First-principles data

gas-phase reaction between B(CH3)3 and SiCl2 yielding the insertion product CH3B(CH3)SiCl2CH3 | PBE0-D3(BJ)//ωB97X-D3(BJ) | reaction enthalpy ΔHr (298 K) -147.4 kJ mol⁻¹
gas-phase reaction between Al(CH3)2Cl and SiHCl yielding the insertion product Al(SiHCl2)(CH3)2 | PBE0-D3(BJ)//ωB97X-D3(BJ) | reaction enthalpy ΔHr (298 K) -132.8 kJ mol⁻¹
gas-phase reaction Ru(C2H5)Cp(CO)2 + Si(OH)2(OSiH3)2 → Ru(OSi(OH)(OSiH3)2)Cp(CO)2 + C2H6, second reactant: a molecular model of a geminal silanol; surface modeled: silica | ωB97M-V//ωB97X-D3(BJ) (remark: not checked against measurements) | reaction enthalpy ΔHr (298 K) -31.2 kJ mol⁻¹ | free enthalpy of reaction ΔrG at 100 °C and 1 bar -12.8 kJ mol⁻¹ | free enthalpy of reaction ΔrG at 200 °C and 1 bar -7.2 kJ mol⁻¹ | free enthalpy of reaction ΔrG at 300 °C and 1 bar -1.4 kJ mol⁻¹ | free enthalpy of reaction ΔrG at 400 °C and 1 bar 4.5 kJ mol⁻¹
gas-phase proton-transfer reaction Rh(CH2CHCH2)(CO)2 + CH3CH2OH → Rh(CH3CH2O)(CO)2 + CH3CHCH2 | r²SCAN-D4//ωB97X-D3(BJ) (remark: the same calculation in ωB97M-V missed its lab check on transition metals' reaction enthalpies) | reaction enthalpy ΔHr (298 K) 69.9 kJ mol⁻¹
the gas-phase reaction Mo(MeCp)(CO)2(NO) + SiH(OSiH3)3 → MoH(CO)2(NO) + Si(OSiH3)3(cyclo[C(CH3)CHCHCHCH]), second reactant: a molecular model of a hydride; surface modeled: silica | r²SCAN-D4//ωB97X-D3(BJ) (remark: not checked against measurements) | reaction enthalpy ΔHr (298 K) 291.5 kJ mol⁻¹
the gas-phase ligand exchange Cu(iPr-amd) + SiH2I2 → CuI + SiH2IN(C(CH3)(NCH(CH3)2))(CH(CH3)2), iPr-amd: N,N'-diisopropylacetamidinate | r²SCAN-D4//ωB97X-D3(BJ) (remark: not checked against measurements) | reaction enthalpy ΔHr (298 K) -93.7 kJ mol⁻¹
gas-phase proton-transfer reaction RhF6 + CH3CH2OH → Rh(CH3CH2O)F5 + HF | r²SCAN-D4//ωB97X-D3(BJ) (remark: the same calculation in ωB97M-V missed its lab check on transition metals' reaction enthalpies; spin-contaminated; a ground state's spin is unsure; a species has a lower, rearranged form) | reaction enthalpy ΔHr (298 K) -74.0 kJ mol⁻¹
gas-phase proton-transfer reaction GaH2(CH3) + H2 → GaH3 + CH4 | PW6B95-D3(BJ)//ωB97X-D3(BJ) | reaction enthalpy ΔHr (298 K) -25.8 kJ mol⁻¹
silyl-transfer reaction MoI4 + Si2H6 → Mo(SiH3)I3 + SiH3I in the gas phase | CCSD(T)//ωB97X-D3(BJ) (remark: not checked against measurements) | reaction enthalpy ΔHr (298 K) 23.1 kJ mol⁻¹
gas-phase proton-transfer reaction ReF6 + CH3OH → Re(CH3O)F5 + HF | PW6B95-D3(BJ)//ωB97X-D3(BJ) (remark: the same calculation in ωB97M-V missed its lab check on transition metals' reaction enthalpies; strong spin-orbit coupling is left out) | reaction enthalpy ΔHr (298 K) -51.3 kJ mol⁻¹
the gas-phase silylation W((CH3)3CN)2(N(CH3)2)2 + Si2H6 → W((CH3)3CN)2(N(CH3)2)(SiH3) + SiH3N(CH3)2 | ωB97M-V//ωB97X-D3(BJ) (remark: not checked against measurements) | reaction enthalpy ΔHr (298 K) -12.5 kJ mol⁻¹ | free enthalpy of reaction ΔrG at 100 °C and 1 bar -19.2 kJ mol⁻¹ | free enthalpy of reaction ΔrG at 200 °C and 1 bar -21.2 kJ mol⁻¹ | free enthalpy of reaction ΔrG at 300 °C and 1 bar -23.2 kJ mol⁻¹ | free enthalpy of reaction ΔrG at 400 °C and 1 bar -25.2 kJ mol⁻¹
gas-phase proton-transfer reaction Sn(NH2)Cl + NH3 → Sn(NH2)2 + HCl | CCSD(T)//ωB97X-D3(BJ) | reaction enthalpy ΔHr (298 K) 97.3 kJ mol⁻¹
gas-phase proton-transfer reaction BH2CH3 + H2 → BH3 + CH4 | PW6B95-D3(BJ)//ωB97X-D3(BJ) | reaction enthalpy ΔHr (298 K) -1.5 kJ mol⁻¹
gas-phase proton-transfer reaction Pt(CH3)(OH)(CO)2 + H2O → Pt(OH)2(CO)2 + CH4 | PBE0-D3(BJ)//ωB97X-D3(BJ) (remark: the same calculation in ωB97M-V missed its lab check on transition metals' reaction enthalpies) | reaction enthalpy ΔHr (298 K) 4.6 kJ mol⁻¹
NH3 oxidative addition at the (acac)Cu fragment to form (acac)CuH(NH2) in the gas phase, acac: acetylacetonate | ωB97M-V//ωB97X-D3(BJ) (remark: this method missed its lab check on transition metals' reaction enthalpies; a species has a lower, rearranged form; a species is a high-lying triplet, not what would really form) | reaction enthalpy ΔHr (298 K) 218.5 kJ mol⁻¹ | free enthalpy of reaction ΔrG at 100 °C and 1 bar 263.2 kJ mol⁻¹ | free enthalpy of reaction ΔrG at 200 °C and 1 bar 275.2 kJ mol⁻¹ | free enthalpy of reaction ΔrG at 300 °C and 1 bar 286.9 kJ mol⁻¹ | free enthalpy of reaction ΔrG at 400 °C and 1 bar 298.2 kJ mol⁻¹
ligand-exchange pathway from HfH3I + SiH4 to HfH4 + SiH3I in the gas phase | PBE0-D3(BJ)//ωB97X-D3(BJ) (remark: not checked against measurements) | reaction enthalpy ΔHr (298 K) 126.1 kJ mol⁻¹